According to LDA, Zr₈ZnCdGa₂ (P422) has a mean density of states in a window of roughly ±0.4 eV centred on EF of 1.034 states/eV per atom.
At the PBEsol level, Mg₄SnTe₅ (I4/mmm) shows a lowest optical phonon frequency at Γ (imaginary shown as negative) of 34.31 1/cm.